* surface reaction CH₂CO* + O* ⟶ CHCO* + OH* on the Ru(101̄5) slab: rev-vdW-DF2 (remark: a lower path, on which other bonds change too, may exist) C-H distance in the transition state (breaking bond) 1.37 Å, H-O distance in the transition state (forming bond) 1.25 Å, magnitude of the transition state's imaginary frequency (rigid slab) 1428 cm-1, net Bader charge on the adsorbate in the transition state -1.32 e, zero-point correction to the forward barrier -0.15 eV
* conversion of the ring species cyclo[CH(O)CHCH₂CH₂CHCH]* to cyclo[CH(O)CHCH₂CHCHCH]* with release of H* onto Rh(211): rev-vdW-DF2 C-H distance in the transition state (breaking bond) 1.38 Å, magnitude of the transition state's imaginary frequency (rigid slab) 500 cm-1, net Bader charge on the adsorbate in the transition state -0.65 e, zero-point correction to the forward barrier -0.12 eV